First-principles data

r2SCAN+rVV10 predicts that CsRbCa2As2 (space group P4mm) has an electron mass (in the ab plane) of 0.24 m_e and an electron mass (along c) of 0.33 m_e.